hexagonal RhTe(10-10) contact on orthorhombic PdS2(001) by r²SCAN+rVV10 with HSE06 band edges (remark: this method failed a lab check: a barrier's change between two metals on one substrate) -> electron barrier 0.38 eV, hole barrier 0.53 eV
rutile-type MgF2(101) with a Pt3Sn(111) overlayer by r²SCAN+rVV10 with HSE06 band edges -> electron barrier 3.72 eV
amorphous La0.9Ti0.1O1.55 on a ML WSe2 substrate by dielectric-dependent PBE0 (remark: a learned potential made the glass; this method failed its lab check) -> theoretical insulator gap 5.115 eV
HfSi2 in contact with Si(001), with Ga segregation by r²SCAN with HSE06 band edges (remark: this method failed its lab check) -> electron barrier 0.50 eV, hole barrier 0.62 eV
TaPd2 on Ge(110) by r2SCAN -> interface energy 0.40 J/m²
Pnma LaFeO3(001) on Fm-3m MgSe(100) by r²SCAN+rVV10 with HSE06 band edges -> valence offset (film less substrate) -1.58 eV, conduction offset (film less substrate) -0.46 eV
VB in contact with CdS(0001) by r2SCAN -> interface energy 1.59 J/m²
rhombohedral TlBiS2(10-14) deposited on cubic BaZrO3(100) by r²SCAN+rVV10 -> work of separation 1.26 J/m², shortest distance across 2.70 Å, interface dipole 0.19 eV